First-principles data

| Compound | Symmetry | Case | Functional | Remark | Result |
|---|---|---|---|---|---|
| indium zinc oxide (amorphous, 1 In per 2 Zn) | - | O atom (bonded to 1 In and 3 Zn; 2.77 Å from the defect) at interstitial H (charge -1; as H on metal; nearest metals In at 1.9 Å, In at 2.0 Å, Zn at 2.8 Å, In at 2.9 Å and Zn at 3.1 Å) | LAK on r²SCAN geometries | such values missed their lab check; a learned potential made the glass; usually not the lowest form at this charge | ¹⁷O quadrupolar coupling constant C_Q -1.97 MHz |
| the aqueous oxidation of the Si-Ge bond of SiH2(OH)-GeH3 (a cluster model of SiGe) by H2O2 with HF | - | 3 further explicit waters, etchant at 1 mol/L, its parts already together, multistep oxidation | ωB97M-V/SMD//B3LYP-D4 | this method missed its lab check; ωB97M-V's barriers for Ge and SiGe are far above those from measured etch rates | Gibbs energy of activation at 25 °C taken as the largest increase from the reactants or any preceding minimum 89.0 kJ/mol; log10 of the Eyring rate constant per bond (s⁻¹) at 25 °C and 1 M preassociated etchant -2.8 |
| SiO2 on Si0.75Ge0.25(110) strained to Si | - | Si dangling bond (backed by three Si, a centre of the Pb family) near the interface, 0.9 Å into the Si0.75Ge0.25 from interface 1, total charge 0, reaction: Si-H + H′2 → Si-H′ + HH′ | DFT (r2SCAN) | one path at one site in one model; only H's modes are counted; the same calculation in HSE06 missed its lab check | zero-point energy of the transition state minus that of the reactant state, with hydrogen -0.009 eV; ZPE(TS) − ZPE(initial state), D isotope -0.006 eV; zero-point energy correction to the reverse barrier for hydrogen -0.022 eV; ΔZPE of the reverse barrier with deuterium -0.016 eV; change in reaction energy due to zero-point energy, for hydrogen 0.013 eV; reaction ZPE change, products minus reactants, with D 0.009 eV |
| amorphous SiO2 with 2.1 OSiMe3 and 2.1 OH per nm² | - | etch step (*O)3Si(OH) + HF(g) + NH3(g) → (*O)2SiF(OH) + *OH + NH3(g) (HF breaking the Si-O back bond, with NH3 as the proton's relay), at the Si that starts bonded to O at 1.60, O at 1.61, O at 1.62 and O at 1.65 Å, whose 1.61 Å bond breaks, 1.45 nm² cell | HSE06-D3(BJ)//r²SCAN+rVV10 with a CCSD(T) cluster correction | not checked against measurements; a proton is already shared or passed in the adsorbed state; one patch of a glass that a learned potential made; one site of one small amorphous model | total binding energy of the two coadsorbed reactants relative to the free molecules and surface (negative if bound) -1.20 eV |
| bare Ni(111) | - | ordered monolayer of the thiol C18H38S (R-SH → RS* + ½ H2, R = octadecyl), 3.85 molecules per nm², 1 per cell | rev-vdW-DF2 | not checked against measurements | grafting energy per molecule from the vapour onto the ungrafted surface (favourable when negative) -3.10 eV; monolayer formation energy per unit area from the uncoated surface and the gas (negative if favourable) -11.9 eV/nm²; work function of the bare surface 5.38 eV |
| gas-phase ligand exchange Mo(CH2CHCH2)Cp(CO)2 + AlI3 → MoCpI(CO)2 + Al(CH2CHCH2)I2 | - | - | transition-state theory with Eckart tunneling on PW6B95-D3(BJ)//ωB97X-D3(BJ) | not checked against measurements | common logarithm of the high-pressure limiting rate coefficient in cm³ molecule⁻¹ s⁻¹ at 100 °C -24.4; common logarithm of the high-pressure limiting rate coefficient in cm³ molecule⁻¹ s⁻¹ at 200 °C -20.9; common logarithm of the high-pressure limiting rate coefficient in cm³ molecule⁻¹ s⁻¹ at 300 °C -19.5; common logarithm of the high-pressure limiting rate coefficient in cm³ molecule⁻¹ s⁻¹ at 400 °C -18.9 |
| bare NiSi(010), in the setting Pnma, whose b is the shortest axis | - | surface Ni atom (bonded to 4 Si, and to Zr of the adsorbate; 0.1 Å below the adsorbate-free surface's top heavy atom) beside intact adsorbed Zr(NMe2)4, coverage 0.44 per nm² | RPBE ΔSCF on r²SCAN+rVV10 geometries | its lab check passed, but had no case like this; the thin slab distorts; the surface is metastable, as it has a lower form; partly dissociated, with a bond stretched by over 18%; its calibration, in a metal, may not carry over | binding energy of the Ni 2p3/2 photoemission line (zero at the Fermi level, calibrated using one measured line) 853.07 eV |
| W segregant at the N-terminated Rh(111)/WC-type TaN(0001) coincidence interface | - | one solute atom per 1.00 nm², matched at 16:13 surface cells, rotated by 13.9°, TaN strained by 1.5% and 1.5% | DFT (r2SCAN) | this method missed its lab check; an idealized interface, with no sites tried inside the TaN; the host has moments that may be an artifact; may not be fully relaxed; the fracture surfaces are metastable | ΔW_sep per solute atom (Rice-Wang), solute on the TaN fracture surface, negative for embrittlement 1.17 eV; change in work of separation per unit area, solute on the TaN fracture surface 0.19 J/m^2 |
| diamond cubic Si | Fd-3m | interstitial C, net spin 0 μB at charge 0 and 1 μB at charge -1 | HISS | - | configuration coordinate displacement ΔQ for the 0/-1 transition 1.54 amu^½ Å; maximum atomic displacement between charge states 0 and -1 0.26 Å |
| the aqueous cleavage of the Si-O bond of Si(OH)3-OB(OH)3⁻ (a cluster model of borosilicate glass) by H2F3⁻ | - | 3 further explicit waters, etchant at 1 mol/L, associative path | PBE0-D3(BJ)/SMD//B3LYP-D4 | this method missed its lab check; continuum solvation is poor at so high a charge | Gibbs energy of activation at 25 °C taken as the largest increase from the reactants or any preceding minimum 53.3 kJ/mol; log₁₀(k_TST/s⁻¹) per bond (25 °C, [etchant] = 1 M) 3.5 |
| formation of Sn(SiCl2CH3)(CH3)3 from Sn(CH3)4 and SiCl2 via gas-phase insertion | - | - | ωB97X-D3(BJ) | - | reacting Sn-C bond length in reactant 1 2.14 Å; MBO(Sn–C) for the reacting bond in the first reactant 1.02; first reactant's Hirshfeld charge on tin 0.52 e |
| CuAu-I ordered InGaAs2 | P-4m2 | defect pair of a Te atom occupying an As lattice site and a Zn atom occupying a Ga lattice site, an ordered alloy, in its lowest form at each charge | DD-r²SCAN | not checked against measurements | lowest principal value of the force dipole tensor at defect charge q = 0 (positive when it dilates the crystal) 4.5 eV; second-largest principal component of the elastic dipole tensor for charge state 0 (positive if the defect expands the lattice) 4.5 eV; elastic dipole tensor, max. principal value (q = 0, > 0 for expansion) 5.8 eV |
| wurtzite AlN | P63mc | defect pair of a Be atom occupying an Al lattice site and a Ti atom occupying an Al lattice site, charge +1, spin 1/2, about Cs symmetry, nucleus: Ti with 4 N at 1.91 Å, part of the defect, 5.0 Å from the atom with the most spin | r²SCAN on HSE06 geometries | not checked against measurements | nuclear quadrupole coupling constant CQ of ⁴⁷Ti 12.5 MHz |
| gaseous PO2Cl | - | name: chlorodioxophosphorus | binary-encounter-Bethe (BEB) theory on G0W0 levels//ωB97X-D3(BJ) | not checked against measurements | ⟨σ_ion v⟩ for Maxwellian electrons at kT_e = 2 eV 5.8e-17 m³/s; ⟨σ_ion v⟩ for Maxwellian electrons at kT_e = 3 eV 7.6e-16 m³/s; ⟨σ_ion v⟩ for Maxwellian electrons at kT_e = 5 eV 7e-15 m³/s; ⟨σ_ion v⟩ for Maxwellian electrons at kT_e = 10 eV 4.6e-14 m³/s |
| indium gallium oxide (amorphous, 1 In per 1 Ga) | - | O atom (bonded to 3 In and 1 Ga; 3.18 Å from the defect) at an O vacancy holding two H (charge 0; as two H on metals; the missing O was bonded to 2 In and 2 Ga; nearest metals Ga at 2.2 Å, Ga at 2.2 Å, In at 2.3 Å, In at 2.8 Å and In at 3.4 Å) | DFT (r2SCAN) | such values missed their lab check; a learned potential made the glass | ¹⁷O quadrupolar coupling constant C_Q 3.31 MHz; quadrupolar asymmetry parameter ηQ 0.71 |
| isolated Zn adatom at the B-type step (triangular microfacet) on Ru(0001) | - | - | transition-state theory on r²SCAN+rVV10 with PBEsol's prefactor | this method missed its lab check on barriers; the program warned about an electronic state; the slab's magnetism may be an artefact | per-path rate constant for interlayer hopping down the step at 25 °C 34000 s⁻¹; per-path rate constant for interlayer hopping down the step at 100 °C 1.3e+06 s⁻¹; per-path rate constant for interlayer hopping down the step at 250 °C 8.3e+07 s⁻¹; per-path rate constant for interlayer hopping down the step at 400 °C 8.3e+08 s⁻¹ |
| H at an interstitial site in amorphous In-Ga-Mg oxide (In:Ga:Mg = 1:1:1 at. ratio) | - | 154-atom sample no. 3 | HSE06 + transition-state theory with r²SCAN prefactors | a learned potential made the glass; the activation energy is too high, to judge by measurements on In-Ga-Zn oxides | log10(D [cm²/s]) (q = +1, T = 100 °C) -21.1; log10(D [cm²/s]) (q = +1, T = 200 °C) -16.9; log10(D [cm²/s]) (q = +1, T = 300 °C) -14.1; log10(D [cm²/s]) (q = +1, T = 400 °C) -12.2 |
| gas-phase protolysis Ni(acac)2 + CH3CH(CH3)OH → Ni(CH3CH(CH3)O)(acac) + Hacac | - | Hacac: acetylacetone (enol), acac: acetylacetonate | ωB97M-V//ωB97X-D3(BJ) | this method missed its lab check on transition metals' reaction enthalpies; a ground state's spin is unsure | enthalpy of reaction at 298 K 103.1 kJ/mol; reaction free energy ΔG at 100 °C and 1 bar 99.3 kJ/mol; reaction free energy ΔG at 200 °C and 1 bar 98.5 kJ/mol; reaction free energy ΔG at 300 °C and 1 bar 97.9 kJ/mol; reaction free energy ΔG at 400 °C and 1 bar 97.4 kJ/mol |
| ferroelectric orthorhombic HfO2 | - | defect pair of interstitial O and interstitial O, charge +1, spin 1/2, about C1 symmetry, nucleus: O with 3 Hf at 2.07 to 2.16 Å, 2.63 Å from the atom with the most spin | hybrid DFT (HSE06) | this charge is never the stable one; the electron may be partly the host's own | isotropic part of the ¹⁷O hyperfine tensor -5.22 MHz; axial component of the ¹⁷O hyperfine tensor, (A∥ − A_iso)/2 -3.43 MHz; eQV_zz/h at the ¹⁷O nucleus 2.30 MHz; electric field gradient asymmetry parameter 0.30; spin density integrated over the atom's Voronoi cell 0.018 electrons; s-orbital spin population in the atom's PAW sphere 0.001 electrons |
| elementary step CO* -> C* + O* on the Rh(100) surface | - | - | optB88-vdW//rev-vdW-DF2 | not checked against measurements | reaction energy E_rxn, non-interacting separate adsorbates 0.37 eV |
| reaction Hf(N(CH3)2)4(NH3)* → Hf(HN(CH3)2)(N(CH3)2)3(NH2)* on Hf/N-terminated HfN(100) | - | - | r²SCAN+rVV10//rev-vdW-DF2 | this method puts whole depositions too far uphill | reaction energy E_rxn, non-interacting separate adsorbates -1.12 eV |
| Si-C scission in Si(OH)3-CH2F by H3O⁺-mediated hydrolysis in water, modelling a low-k film before or after plasma exposure | - | 3 further explicit waters, etchant at 1 mol/L, associative path | DLPNO-CCSD(T)/CBS//B3LYP-D4 plus ωB97M-V/SMD solvation | this method missed its lab check; the change with temperature is unreliable; probably too high, as the hydronium must stay beside the bond | log₁₀(k_TST/s⁻¹) per bond (80 °C, [etchant] = 1 M) -18.4; log₁₀(k_TST/s⁻¹) per bond (160 °C, [etchant] = 1 M) -14.4 |
| bare Mo(110) | - | band of the umbrella of CH3 bonded to three Mo (one mode per cell) at the reacting site after the step Pt(MeCp)Me3 → Pt(MeCp)Me2* + Me*, 1.1 nm² cell | r²SCAN+rVV10 | such values missed their lab check in r2SCAN+rVV10; other bonds also changed, which the equation doesn't show; the product may have lower forms | harmonic wavenumber 1292 1/cm; harmonic wavenumber with deuterium substituted for hydrogen 961 1/cm |
| bare Cu2O(111) | - | surface Cu atom (bonded to O, and to Cl of the adsorbate; 0.7 Å below the adsorbate-free surface's top heavy atom; Cu-O 1.88 Å, Cu-adsorbate Cl 2.23 Å) beside reacted Si(nPr)Cl3 (split into C3H7Cl2Si (on Cu and O) and Cl (on Cu)), coverage 0.81 per nm² | r²SCAN ΔSCF on r²SCAN+rVV10 geometries | its lab check passed, but had no case like this; another termination may be more stable; the surface is metastable, as it has a lower form; includes a rearrangement of the slab; its calibration, in a metal, may not carry over; other products may be lower; less sure for a transition metal in a compound | Cu 2p3/2 core-level binding energy (CLBE, from the surface's pre-adsorption vacuum level, aligned to one measured peak) 937.80 eV |